{"formula": "Ag7Al3", "sg": "P1", "case": "neutral Al vacancy (site 3 of 3), 30-atom cell, Al-rich", "xc": "PET-MAD-S 1.6 (machine-learned potential)", "energy of formation [eV]": 0.60}
{"formula": "orthorhombic ZrGaAl", "sg": "Pnma, orthorhombic", "case": "point defect Zr_{Ga}⁰, pure-element reservoirs, 24-atom supercell", "xc": "PBEsol", "energy of formation [eV]": 3.08}
{"formula": "tetragonal Ca₅AuZn₄", "sg": "P4/mmm, tetragonal", "case": "point defect V_{Ca}⁰ (site 2 of 3), pure-element reservoirs, 40-atom supercell", "xc": "LDA", "remark": "doubtful: it includes the strain energy of another functional's geometry", "energy of formation [eV]": 2.01}
{"formula": "tetragonal W₃Mo₄", "sg": "I4/mmm, tetragonal", "case": "point defect V_{Mo}⁰ (site 1 of 2), 35-atom supercell, Mo-rich conditions", "xc": "SevenNet-0 (machine-learned potential)", "energy of formation [eV]": 2.38}
{"formula": "tetragonal TaWIr₆", "sg": "P4/mmm, tetragonal", "case": "point defect V_{Ir}⁰ (site 2 of 2), pure-element reservoirs, 32-atom supercell", "xc": "PET-MAD-S 1.6 (machine-learned potential)", "energy of formation [eV]": 3.10}
{"formula": "tetragonal RhCo₃Al₄", "sg": "P4/mmm, tetragonal", "case": "point defect Hᵢ⁰, pure-element reservoirs, 32-atom supercell", "xc": "r2SCAN", "remark": "doubtful: the run may have ended in a false, metastable or unconverged electronic or spin state", "energy of formation [eV]": 0.39}
{"formula": "triclinic RbAg₃Br₆", "sg": "P1, triclinic", "case": "point defect V_{Br}⁰ (site 6 of 6), pure-element reservoirs, 30-atom supercell", "xc": "SOGGA11", "remark": "doubtful: it includes the strain energy of another functional's geometry", "energy of formation [eV]": -0.97}
{"formula": "monoclinic ordered In₀.₅Ga₀.₅P₀.₂₅As₀.₇₅", "sg": "Pm, monoclinic", "case": "point defect V_{In}⁰ (site 3 of 4), pure-element reservoirs, 32-atom supercell", "xc": "SCAN+rVV10", "remark": "doubtful: it includes the strain energy of another functional's geometry", "energy of formation [eV]": 3.56}